Computed values

- single adatom of Bi at a step of type A (square microfacet) on Os(0001): GGA-PBEsol (remark: the same calculation in r2SCAN+rVV10 missed its lab check on barriers) energy barrier for adatom hops across the upper terrace 0.161 eV, diffusion barrier for hopping along the lower step edge 0.575 eV, step-down diffusion barrier via the hopping mechanism, relative to the upper-edge site 0.178 eV, ΔEES for the hopping mechanism, ETS(descent) − ETS(terrace) -0.015 eV
- Mn/Mg(0001) (single adatom, B step, triangular microfacet): RPBE (remark: the same calculation in r2SCAN+rVV10 missed its lab check on barriers) energy barrier for adatom hops across the upper terrace 0.012 eV, diffusion barrier for hopping along the lower step edge 0.177 eV, step-down diffusion barrier via the hopping mechanism, relative to the upper-edge site 0.156 eV, ΔEES for the hopping mechanism, ETS(descent) − ETS(terrace) 0.144 eV, step-descent barrier by exchange, from the upper step edge 0.014 eV, Ehrlich–Schwoebel barrier for exchange (step-descent saddle energy minus terrace saddle energy) 0.002 eV
- single adatom of Hf at a step of type A (square microfacet) on Pd(111): GGA-PBEsol (remark: the same calculation in r2SCAN+rVV10 missed its lab check on barriers; the adatom is metastable, as it's lower once it enters or rearranges the surface) energy barrier for adatom hops across the upper terrace 0.091 eV, diffusion barrier for hopping along the lower step edge 0.633 eV, step-down diffusion barrier via the hopping mechanism, relative to the upper-edge site 1.360 eV, ΔEES for the hopping mechanism, ETS(descent) − ETS(terrace) 1.269 eV, step-descent barrier by exchange, from the upper step edge 0.224 eV, Ehrlich–Schwoebel barrier for exchange (step-descent saddle energy minus terrace saddle energy) 0.133 eV
- single adatom of Ti at a step of type A (square microfacet) on Al(111): RPBE (remark: the same calculation in r2SCAN+rVV10 missed its lab check on barriers; the adatom is metastable, as it's lower once it enters or rearranges the surface) energy barrier for adatom hops across the upper terrace 0.135 eV, diffusion barrier for hopping along the lower step edge 0.344 eV, step-down diffusion barrier via the hopping mechanism, relative to the upper-edge site 0.872 eV, ΔEES for the hopping mechanism, ETS(descent) − ETS(terrace) 0.628 eV, step-descent barrier by exchange, from the upper step edge 0.014 eV, Ehrlich–Schwoebel barrier for exchange (step-descent saddle energy minus terrace saddle energy) -0.229 eV